Computed values

| Compound | Symmetry | Case | Functional | Remark | N_unpaired (q = +1) | N_unpaired (q = 0) |
|---|---|---|---|---|---|---|
| Li2MgBr4 | Cmmm, no. 65 | Li self-interstitial (Li_{i}) | r2SCAN with HSE06 band edges | further charges may be stable | 0.00 | 1 |